DFT results

* PdInSn<sub>2</sub> [Cmce, orthorhombic]: r²SCAN+rVV10 bulk modulus K 81 GPa